DFT results

Crystal  Space group  System  Method  Volume [Å^3/atom]
RbCaSbI₆  P312, #149  under biaxial strain of +1.5% in the (0001) plane  PBEsol  46.8
SnPb2SSe2  P-3m1  -  r2SCAN  27.8